B3LYP-D4/C-PCM run on fourth transition state in the aqueous cleavage of the Si-O bond of SiF3-OSi(OH)3 (a cluster model of SiO2) by OH⁻ with N(CH3)4⁺, 3 further explicit waters, etchant at 1 mol/L, its parts already together, associative path; at this point: Si-O breaks (remark: the vibrations don't confirm a saddle) finished: Si-O bond distance (bond to the leaving group) = 2.529 angstrom, imag. freq. (abs. value) = 25 1/cm
r²SCAN+rVV10 run on a free-standing (101) film of 6 cation layers cut from tetragonal (P42/nmc) HfO2, indexed on a 3.6 × 3.6 × 5.2 Å cell, bare, doped with 2 Sc for Hf and 1 O vacancy per 45 Å² cell, dopants in the outermost cation layer (remark: not checked against measurements; includes the doped film's leaving its phase; the k-mesh can miss a band edge) finished: IP (surface near the dopants) = 6.80 eV, IE (face away from the dopants) = 4.83 eV, dopant-side electron affinity = 4.14 eV, far-side electron affinity = 2.16 eV, calculated Eg (counting any surface states) = 2.67 eV
optB88-vdW//r²SCAN+rVV10 run on a-InGaZnO4 with a surface OH coverage of 6.9 per nm², reaction C3H9OSi* + H* → C3H10OSi at a full inhibitor layer of (dimethylamino)trimethylsilane (bound by SiMe3(NMe2) + H* → SiC3H9* + C2H7N; 3.4 per nm²), cell footprint 1.16 nm² (remark: r2SCAN+rVV10 missed its lab check on layers' densities and losses; one patch of a glass that a learned potential made; the slab has a lower form) finished: reaction energy before product desorption = 1.14 eV, reaction energy to the separated products = 2.71 eV, energy cost of desorbing the volatile by-product = 1.58 eV
r²SCAN with semicore states run on amorphous In-Ga oxide (In:Ga = 1:1), O atom (bonded to 1 In and 2 Ga at 1.90 to 2.07 Å), defect-free, quenched sample 1 (remark: such values missed their lab check; a learned potential made the glass) finished: ¹⁷O quadrupolar coupling constant C_Q = 5.80 MHz
rev-vdW-DF2 run on surface reaction HCl* + O* → OH* + Cl* on the Si-terminated TaSi2(10-12) surface (remark: this method missed its lab check; the surface itself rearranges) finished: activation energy relative to the separately adsorbed reactants = 0.19 eV
HSE06 run on α-germanium(II) telluride (space group R3m), point defect Si_i (remark: this charge state isn't settled) finished: nearest-neighbour Si–Ge distance, charge state +4 = 2.35 angstrom
r²SCAN+rVV10 run on 5-cation-layer unsupported (101) slab of polar Pmn2_1 HfO2, indexed to lattice parameters 3.4, 5.1 and 3.8 Å, clean slab, sides designated by its bulk-truncated polarization (remark: not checked against measurements; the film left that phase as it relaxed, and what it became depends on the search) finished: effective coordination number (ECN) in cation layer 1, counting from the positively polarised face = 4.8, effective coordination number (ECN) in cation layer 2, counting from the positively polarised face = 6.1, effective coordination number (ECN) in cation layer 3, counting from the positively polarised face = 6.2, effective coordination number (ECN) in cation layer 4, counting from the positively polarised face = 5.8, effective coordination number (ECN) in cation layer 5, counting from the positively polarised face = 4.8
HSE06-D3(BJ)//r²SCAN+rVV10 run on Ge(110), with one H on each top Ge atom, etch step (*Ge)(*GeH)2GeH + H2O(g) + H2O(g) → (*Ge)(*GeH)2Ge(OH) + H2(g) + H2O(g) (H2O replacing H, with a second H2O as the proton's relay), 1.36 nm² cell (remark: r2SCAN+rVV10 missed its lab check on barriers) finished: activation energy from the adsorbed state = 1.80 eV, E(TS) − E(separated reactants) = 1.31 eV, reverse barrier height measured from the adsorbed product state = 1.63 eV